Crystal & Space group & Functional & S-wave velocity of the polycrystalline material [km/s] & Debye temperature Θ_D from the average sound velocity [K] \\
\hline
Al3GaSnAs2Se & Cm, #8 & PET-MAD-S 1.6 (machine-learned potential) & 2.822 & 320.3 \\
tantalum vanadium nitride (Ta2V4N3) & C2/m, #12 & PET-OMat-S (machine-learned potential) & 3.159 & 465.9 \\